tetragonal HfIrAl5 in P4/mmm, No. 123, hafnium-site niobium, 1 in 4
functional: SG4
density of states within about 0.4 eV of the Fermi level: 0.378 states/eV per atom

tetragonal W5MoAl2 in P-4m2, No. 115
functional: HSE03+SOC
density of states within about 0.4 eV of the Fermi level: 0.356 states/eV per atom

MnFe2Pd2Ni7 in P-4m2, Au substituting for Pd, 1 in 8
functional: r²SCAN
density of states within about 0.4 eV of the Fermi level: 0.554 states/eV per atom
spin polarisation near the Fermi level: -49.88 %
net spin moment of the cell: 63.72 μB
largest spin moment on one atom: 3.889 μB

SrMg8Zn4 in I4/mmm
functional: vdW-DF2
density of states within about 0.4 eV of the Fermi level: 0.409 states/eV per atom

tetragonal PtAuAgZn in P4mm, No. 99, platinum-site manganese, 1 in 8
functional: HSE
density of states within about 0.4 eV of the Fermi level: 0.243 states/eV per atom
spin polarisation near the Fermi level: -4.30 %
net spin moment of the cell: 4.581 μB
largest spin moment on one atom: 4.506 μB

D88 Ti5Si3, titanium-site hafnium (8-fold site), 1 in 30
functional: GGA-PBEsol
density of states within about 0.4 eV of the Fermi level: 0.700 states/eV per atom

tetragonal Mg5PdIn2 in I4/mmm, No. 139
functional: r²SCAN
density of states within about 0.4 eV of the Fermi level: 0.359 states/eV per atom
shear modulus (Hill average): 21.98 GPa
Young's modulus (Hill average): 58.63 GPa
Poisson's ratio (Hill average): 0.334
longitudinal speed of sound in a polycrystal: 4.319 km/s
transverse speed of sound in a polycrystal: 2.157 km/s

CuMoO4-III
functional: GGA-PBEsol
remark: not the ground state; doubtful: the moment doesn't fit the electron count, so bands are partly filled on this k-mesh
density of states within about 0.4 eV of the Fermi level: 0.228 states/eV per atom
spin polarisation near the Fermi level: -15.13 %
largest spin moment on one atom: 0.540 μB